Simulation summary

| Compound | Symmetry | System | Functional | Remark | Result |
|---|---|---|---|---|---|
| amorphous phase of In-Ga-Zn-O with 3:1:2 cation stoichiometry | - | O atom (neighbours In at 2.04 Å (which has 5 O), In at 2.07 Å (5 O), In at 2.08 Å (5 O)), pristine, quenched model 3 | HSE06 ΔSCF on r2SCAN geometries | not checked against measurements; a learned potential made the glass | O 1s core-level shift (CLS) from the mean O binding energy in the pristine film -0.43 eV |
| Ga1 In1 O4 Zn1 | P2/m | Li-Ga pair (Li$_{\mathrm{Zn}}$–Ga$_{\mathrm{Zn}}$), Ga and Zn ordered in rows, charge 0, atom: O with 2 Ga at 1.87 to 2.04 Å, 1 Zn at 1.96 Å and 1 Li at 1.97 Å, 2.0 Å from the defect | r2SCAN ΔSCF | such values missed their lab check | O 1s BE shift referenced to the same crystallographic site in the pristine host -0.36 eV; O 1s BE shift referenced to the mean over O sites in the pristine host -0.29 eV; initial-state O 1s binding-energy shift with respect to the corresponding site in the pristine crystal -0.46 eV; final-state contribution to the O 1s core-level shift relative to the same site in the perfect crystal 0.10 eV |
| amorphous phase of In-Ga-Zn-O with 4:2:3 cation stoichiometry | - | O atom (neighbours Zn at 1.95 Å (which has 5 O), In at 2.04 Å (5 O), In at 2.12 Å (6 O); 2.78 Å from the defect) at an O vacancy (charge 0; the missing O was bonded to 4 In; nearest metals In at 2.2 Å, In at 2.2 Å, In at 2.4 Å, In at 2.4 Å and In at 3.1 Å) | LAK ΔSCF on r2SCAN geometries | not checked against measurements; a learned potential made the glass | O 1s core-level shift (CLS) from the mean O binding energy in the pristine film -0.90 eV |
| orthorhombic Hf$_{0.5}$Zr$_{0.5}$O$_2$(100) film on an amorphous SiO$_2$ substrate | - | O atom (bonded to 2 Zr at 2.04 to 2.17 Å and 1 Hf at 2.15 Å; 2.4 Å from the defect's centre; 1.9 Å into the orthorhombic Hf0.5Zr0.5O2 from the interface) at interstitial H (charge -1; 0.4 Å into the amorphous SiO2 from the interface) in a stack | PBEsol ΔSCF on HSE06 geometries | atoms' shifts narrowly missed their lab check; one small model of the interface; the alloy is an ordered stand-in | core-level O 1s binding-energy shift (relative to the mean line inside the orthorhombic Hf0.5Zr0.5O2 without the defect) -0.33 eV; initial-state part of the O 1s shift (relative to the mean line inside the orthorhombic Hf0.5Zr0.5O2 without the defect) -0.33 eV; final-state term of ΔE$_B$(O 1s) relative to the mean E$_B$ inside defect-free orthorhombic Hf$_{0.5}$Zr$_{0.5}$O$_2$ 0.00 eV |